Simulation summary

At the RPBE on rescaled r²SCAN geometries level, interstitial N in NiSi2 (space group Fm-3m) (under 1 bar each of NH3 and H2, if no compound forms) (remark: not checked against measurements) shows a base-10 logarithm of the solid solubility of nitrogen at 100 °C in atoms per matrix atom of -29.4, a base-10 logarithm of the solid solubility of nitrogen at 400 °C in atoms per matrix atom of -15.4 and a base-10 logarithm of the solid solubility of nitrogen at 800 °C in atoms per matrix atom of -8.7.
According to PBEsol on rescaled r²SCAN geometries, one nitrogen atom captured by a single vacancy in gold (space group #225) (vacancies in thermal equilibrium, N$_2$ partial pressure of 1 bar, neglecting compound formation) (remark: not checked against measurements) has a base-10 logarithm of the solid solubility of nitrogen at 100 °C in atoms per matrix atom of -57.4, a base-10 logarithm of the solid solubility of nitrogen at 400 °C in atoms per matrix atom of -33.2 and a base-10 logarithm of the solid solubility of nitrogen at 800 °C in atoms per matrix atom of -22.0.
According to PBEsol on rescaled r²SCAN geometries, N at an interstitial site (N$_{i}$) in dimolybdenum carbide (space group #60) (N pushes one C aside and takes its lattice position, N$_2$ atmosphere at 1 bar, barring compound formation) (remark: not checked against measurements; the lowest interstitial has a host atom off its site, which may take a high barrier to reach; in the undisturbed crystal it would dissolve less, bind to vacancies more strongly and perhaps move faster) has a base-10 logarithm of the solid solubility of nitrogen at 100 °C in atoms per matrix atom of -9.1, a base-10 logarithm of the solid solubility of nitrogen at 400 °C in atoms per matrix atom of -7.1 and a base-10 logarithm of the solid solubility of nitrogen at 800 °C in atoms per matrix atom of -6.0.